Simulation summary

formula	space group	case	theory	remark	result
Rb₂RuCl₄Br₂	I4/mmm, #139	-	LDA	-	density of states within about 0.2 eV of the Fermi level 0.656 states/eV per atom; spin polarisation near the Fermi level -99.14 %; largest spin moment on one atom 1.330 μB
Ir₃Co₄ (11-20)	R-3m, #166	slab thickness = 3.9 Å	LDA	-	density of states within about 0.2 eV of the Fermi level 1.712 states/eV per atom; spin polarisation near the Fermi level -35.01 %; largest spin moment on one atom 1.863 μB
Ta2WMo	P4mm	(110) surface, 4.5 Å film	r²SCAN	-	density of states within about 0.2 eV of the Fermi level 1.239 states/eV per atom
TaIr3	R-3m	(0001) surface, 4.5 Å film	r²SCAN	-	density of states within about 0.2 eV of the Fermi level 1.190 states/eV per atom
Y₅Bi₄Se (100)	I4/m, #87	slab thickness = 9.7 Å	r²SCAN+D3(BJ)-ATM+SOC	doubtful	density of states within about 0.2 eV of the Fermi level 0.410 states/eV per atom
Zr₂Ti₂C₃	C2/m, #12	-	HSE	-	density of states within about 0.2 eV of the Fermi level 0.303 states/eV per atom
AgCu₅	P4/mmm, #123	-	r²SCAN	-	density of states within about 0.2 eV of the Fermi level 0.286 states/eV per atom
Zr2Nb	P4/nmm	(001) surface, 11.3 Å film	r²SCAN+SOC	-	density of states within about 0.2 eV of the Fermi level 1.428 states/eV per atom
Ba₃Cu₂O₅	Immm, #71	-	GGA-PBEsol	-	density of states within about 0.2 eV of the Fermi level 0.212 states/eV per atom; shear modulus (Hill average) 46.76 GPa; Young's modulus (Hill average) 121.3 GPa; Poisson's ratio (Hill average) 0.297; longitudinal speed of sound in a polycrystal 4.989 km/s; transverse speed of sound in a polycrystal 2.681 km/s
La2Au4Ag3	Fmmm	-	r²SCAN+SOC	-	density of states within about 0.2 eV of the Fermi level 0.505 states/eV per atom
PdTe₅	P2/m, #10	-	HSE	-	density of states within about 0.2 eV of the Fermi level 0.323 states/eV per atom
Ba2CuO3	Immm	(100) surface, 3.8 Å film	GGA-PBEsol	doubtful	density of states within about 0.2 eV of the Fermi level 0.262 states/eV per atom
HfZrMo (100)	I4mm, #107	slab thickness = 5.0 Å	HSEsol	-	density of states within about 0.2 eV of the Fermi level 0.967 states/eV per atom
SrMg2PtGa	I4mm	(100) surface, 6.6 Å film	HSE	doubtful	density of states within about 0.2 eV of the Fermi level 0.448 states/eV per atom
TiCo₃Al₂	P4/mmm, #123	-	LDA	-	density of states within about 0.2 eV of the Fermi level 0.677 states/eV per atom; spin polarisation near the Fermi level 7.76 %; largest spin moment on one atom 0.244 μB
Mg₆Ir₂Rh	-	film with its surfaces parallel to the (0001) planes, thickness t ≈ 8 Å (ordered-cell indices), Hg substitution at the outermost Mg sites	GGA-PBEsol	-	density of states within about 0.2 eV of the Fermi level 0.456 states/eV per atom